First-principles data

Q: What does rev-vdW-DF2 give for the reaction Zn(C2H5)* → Zn* + C2H5* on Ir(111) (remark: this method missed its lab check; no saddle, as the path falls straight to the products)?
A: The barrier along the proposed path, relative to the adsorbed reactant is 0.17 eV.

Q: What does r2SCAN+rVV10//rev-vdW-DF2 give for ZnI2* → ZnI* + I* on Mo(110) (remark: the same calculation in rev-vdW-DF2 missed its lab check; a bond is so stretched that an adsorbate may be little more than its pieces; the barrier may be far too high, as the path may not begin at the reactant's lowest pose; the path may not begin at the reactant's pose; no saddle, as the path falls straight to the products)?
A: The barrier along the proposed path, relative to the adsorbed reactant is 0.71 eV.

Task: estimate the RPBE//rev-vdW-DF2 result for hydrogen loss from adsorbed Si2H6 (Si2H6* → SiH3SiH2* + H*) on the Si-terminated C54-TiSi2(111) slab carrying 3.7 preadsorbed N(CH3)2/nm² (surface cell area 1.36 nm²) (remark: an adsorbed state may be short-lived; it may split as it lands; the layer rearranges into a higher form than its reference, and a lower one may exist; the barrier may be far too high, as the top wasn't joined to the reactant; no saddle, as the path falls straight to the products; the reactant is unbound in this method, so this means little).
Answer: barrier along the proposed path, relative to the adsorbed reactant 1.81 eV

Task: estimate the RPBE//rev-vdW-DF2 result for SiH2CH2CHCH2* → CH2CHCH2* + SiH2* on Si-terminated RhSi(011) (MnP-type, b < a < c) (remark: no saddle, as the path falls straight to the products).
Answer: barrier along the proposed path, relative to the adsorbed reactant 0.15 eV

Task: estimate the RPBE//rev-vdW-DF2 result for Al(C2H5)3* dissociation to Al(C2H5)2* and C2H5* on Al–Ni-terminated NiAl(110) with an adlayer of 12.8 Al atoms nm⁻² (surface cell area 0.94 nm²) (remark: an adsorbed state may be short-lived; no saddle, as the path falls straight to the products).
Answer: barrier along the proposed path, relative to the adsorbed reactant 0.05 eV

Q: What does rev-vdW-DF2 give for the decomposition CH3CHCH2* → CH2CHCH2* + H* over Si-terminated PtSi(011), indexed with b < a < c (remark: this method missed its lab check; no saddle, as the path falls straight to the products)?
A: The barrier along the proposed path, relative to the adsorbed reactant is 1.11 eV and the energy of the highest point on the proposed path relative to the gas-phase reactant is -0.62 eV.

Q: What does optB88-vdW//rev-vdW-DF2 give for the TaN(10-11) surface reaction Ta(NH2)I3* → Ta(NH)I3* + H* (ε phase, N-terminated slab) (remark: the same calculation in rev-vdW-DF2 missed its lab check; the barrier may be far too high, as the path may not begin at the reactant's lowest pose; no saddle was found on the path; a reactant or product has no intact minimum; further bonds break past the saddle)?
A: The barrier along the proposed path, relative to the adsorbed reactant is 0.78 eV.

Task: estimate the r2SCAN+rVV10//rev-vdW-DF2 result for the reaction CH3C(CH)N* → CH3C(C)N* + H* on Al-terminated Al3Ta(110) (remark: the same calculation in rev-vdW-DF2 missed its lab check; no saddle, as the path falls straight to the products).
Answer: barrier along the proposed path, relative to the adsorbed reactant 1.47 eV

Task: estimate the r2SCAN+rVV10//rev-vdW-DF2 result for the reaction Ir(CH2CHCH2)2(CH2CCH2)* → Ir(CH2CHCH2)2* + CH2CCH2* on Si-terminated IrSi(011) (axes b < a < c) (remark: the same calculation in rev-vdW-DF2 missed its lab check; the barrier may be far too high, as the path may not begin at the reactant's lowest pose; no saddle was found on the path).
Answer: barrier along the proposed path, relative to the adsorbed reactant 0.82 eV

Task: estimate the r2SCAN+rVV10//rev-vdW-DF2 result for AlClI3(a) → AlI3(a) + Cl(a) on the Al-terminated (001) face of θ-CuAl2 (remark: the same calculation in rev-vdW-DF2 missed its lab check; an adsorbate has partly split; no saddle was found on the path).
Answer: barrier along the proposed path, relative to the adsorbed reactant 0.20 eV

Task: estimate the RPBE//rev-vdW-DF2 result for the reaction HI* → H* + I* on Ni/Si-terminated NiSi(010) (axes b < a < c) (remark: no saddle was found on the path).
Answer: barrier along the proposed path, relative to the adsorbed reactant 0.00 eV and energy of the highest point on the proposed path relative to the gas-phase reactant 0.09 eV

Task: estimate the RPBE//rev-vdW-DF2 result for SiHF3* → SiF3* + H* on Ru(0001) (remark: it probably has a faster way to split; no saddle was found on the path; the reactant is unbound in this method, so this means little; the top lies below the separated reactants or products).
Answer: barrier along the proposed path, relative to the adsorbed reactant -0.12 eV

Q: What does optB88-vdW//rev-vdW-DF2 give for the reaction Ti(cyclo[CCHCHCHCHCH])* → Ti* + cyclo[CCHCHCHCHCH]* on Al-terminated γ-TiAl(110) (remark: the same calculation in rev-vdW-DF2 missed its lab check; no saddle was found on the path; the top lies below the separated reactants or products)?
A: The barrier along the proposed path, relative to the adsorbed reactant is 1.58 eV.

Task: estimate the rev-vdW-DF2 result for surface decomposition of SiHBr2* to SiHBr* + Br* on the Si termination of tetragonal-phase WSi2(112) (remark: this method missed its lab check; no saddle, as the path falls straight to the products; the top lies below the separated reactants or products).
Answer: barrier along the proposed path, relative to the adsorbed reactant -0.08 eV

Task: estimate the r2SCAN+rVV10//rev-vdW-DF2 result for the elementary step RhCl(CO)2* → RhCl(CO)* + CO* on Rh(111) at an O precoverage of 9.9 nm⁻² (surface cell area 1.01 nm²) (remark: the same calculation in rev-vdW-DF2 missed its lab check on clean surfaces' barriers; the layer rearranges into a higher form than its reference, and a lower one may exist; the search may have missed a lower arrangement of the layer; the barrier may be far too high, as the top wasn't joined to the reactant; no saddle, as the path falls straight to the products; the slab's lower magnetic state isn't used).
Answer: barrier along the proposed path, relative to the adsorbed reactant 0.93 eV and energy of the highest point on the proposed path relative to the gas-phase reactant -1.44 eV

Task: estimate the r2SCAN+rVV10//rev-vdW-DF2 result for CHCCHCCH* → CHCCH* + CHC* on Al-terminated RuAl(100) (remark: the same calculation in rev-vdW-DF2 missed its lab check; no saddle was found on the path).
Answer: barrier along the proposed path, relative to the adsorbed reactant 1.66 eV

Task: estimate the r2SCAN+rVV10//rev-vdW-DF2 result for the adsorbed-state conversion of Ti(NH)F into Ti(HF)N on (100)-oriented TiN with nitrogen/titanium surface termination (remark: the same calculation in rev-vdW-DF2 missed its lab check; probably too high; no saddle, and the path may rise further; a reactant or product has no intact minimum).
Answer: barrier along the proposed path, relative to the adsorbed reactant 3.00 eV

Task: estimate the RPBE//rev-vdW-DF2 result for I atom transfer from adsorbed SiI2 to the Si-terminated Mo3Si(110) surface, leaving SiI* (remark: no saddle, and the path may rise further).
Answer: barrier along the proposed path, relative to the adsorbed reactant 0.04 eV and energy of the highest point on the proposed path relative to the gas-phase reactant -1.78 eV

Q: What does optB88-vdW//rev-vdW-DF2 give for the surface reaction Mo((CH3)3CNH2)(NH)(ads) → Mo(NH)(ads) + (CH3)3CNH2(ads) on Mo/N-terminated β-Mo2N(001) (remark: the same calculation in rev-vdW-DF2 missed its lab check; no saddle, and the path may rise further)?
A: The barrier along the proposed path, relative to the adsorbed reactant is 0.41 eV.

Task: estimate the RPBE//rev-vdW-DF2 result for the reaction CH3NC(CH2)NCH3* → CH3NCNCH3* + CH2* on Si-terminated CoSi2(111) (remark: no saddle, as the path falls straight to the products).
Answer: barrier along the proposed path, relative to the adsorbed reactant 0.99 eV

Q: What does rev-vdW-DF2 give for the surface reaction ZnCl(ads) → Zn(ads) + Cl(ads) on Co(0001) (remark: this method missed its lab check; no saddle was found on the path)?
A: The barrier along the proposed path, relative to the adsorbed reactant is 0.13 eV.

Q: What does rev-vdW-DF2 give for the reaction Ni(CH3N(CH3)CH2C(CH3)O)(dmap)* → Ni(dmap)* + CH3N(CH3)CH2C(CH3)O* on Ni(111) (dmap: 1-dimethylamino-2-propoxide) (remark: this method missed its lab check; no saddle was found on the path)?
A: The barrier along the proposed path, relative to the adsorbed reactant is 0.39 eV.

Q: What does r2SCAN+rVV10//rev-vdW-DF2 give for Al(C2H5)2Br(a) → Al(C2H5)2(a) + Br(a) on Al3Sc(111)-Al/Sc (remark: the same calculation in rev-vdW-DF2 missed its lab check; an earlier saddle may be higher; no saddle was found on the path; the top lies below the separated reactants or products)?
A: The barrier along the proposed path, relative to the adsorbed reactant is -0.06 eV and the energy of the highest point on the proposed path relative to the gas-phase reactant is -1.84 eV.

Q: What does r2SCAN+rVV10//rev-vdW-DF2 give for ligand loss from Al(CH3CH(CH2)CH3)2Cl* to give Al(CH3CH(CH2)CH3)Cl* and CH3CH(CH2)CH3* on aluminum/cobalt-terminated CoAl(110) (remark: the same calculation in rev-vdW-DF2 missed its lab check; no saddle, as the path falls straight to the products; the slab's lower magnetic state isn't used)?
A: The barrier along the proposed path, relative to the adsorbed reactant is 0.01 eV and the energy of the highest point on the proposed path relative to the gas-phase reactant is -2.31 eV.

Q: What does rev-vdW-DF2 give for the surface reaction W(cyclo[CCHCHCHCH])_ads → W_ads + cyclo[CCHCHCHCH]_ads on W(110) (remark: this method missed its lab check; no saddle, and the path may rise further)?
A: The barrier along the proposed path, relative to the adsorbed reactant is 0.42 eV.

Q: What does RPBE//rev-vdW-DF2 give for cyclo[CH(SiH2)CHCHCHCH]* → Cp* + SiH2* (* = adsorbed) on Si-terminated tetragonal MoSi2(112) (remark: the surface itself rearranges; no saddle, as the path falls straight to the products)?
A: The barrier along the proposed path, relative to the adsorbed reactant is 0.60 eV.

Q: What does rev-vdW-DF2 give for I atom transfer from adsorbed SiFI to the Si-terminated NiSi2(111) surface, leaving SiF* (remark: this method missed its lab check; no saddle, as the path falls straight to the products; the top lies below the separated reactants or products)?
A: The barrier along the proposed path, relative to the adsorbed reactant is -0.04 eV.

Task: estimate the r2SCAN+rVV10//rev-vdW-DF2 result for SiClI2* dissociation to SiClI* + I* on Ni-terminated δ-Ni2Si(100) (cell axes ordered b < a < c) (remark: the same calculation in rev-vdW-DF2 missed its lab check; a bond is so stretched that an adsorbate may be little more than its pieces; the path may not begin at the reactant's pose; no saddle was found on the path).
Answer: barrier along the proposed path, relative to the adsorbed reactant 0.03 eV

Q: What does rev-vdW-DF2 give for the reaction SiBr3* → SiBr2* + Br* on Si-terminated ZrSi2(021) (axes c < a < b) (remark: this method missed its lab check; no saddle was found on the path)?
A: The barrier along the proposed path, relative to the adsorbed reactant is 0.20 eV.

Q: What does optB88-vdW//rev-vdW-DF2 give for SiF2I(a) → SiFI(a) + F(a) on CoSi(100)-Co/Si (remark: the same calculation in rev-vdW-DF2 missed its lab check; no saddle was found on the path)?
A: The barrier along the proposed path, relative to the adsorbed reactant is 0.61 eV.

Task: estimate the RPBE//rev-vdW-DF2 result for Al(CH3)3(a) → Al(CH3)2(a) + CH3(a), IrAl(110), Al/Ir termination (remark: a bond is so stretched that an adsorbate may be little more than its pieces; the path may not begin at the reactant's pose; no saddle was found on the path).
Answer: barrier along the proposed path, relative to the adsorbed reactant 0.00 eV

Task: estimate the r2SCAN+rVV10//rev-vdW-DF2 result for the reaction TaCp(CO)3* → Ta(CO)3* + (Cp)* on Si-terminated TaSi2(10-12) (remark: the same calculation in rev-vdW-DF2 missed its lab check; the surface itself rearranges; the barrier may be far too high, as the path may not begin at the reactant's lowest pose; no saddle was found on the path).
Answer: barrier along the proposed path, relative to the adsorbed reactant 1.78 eV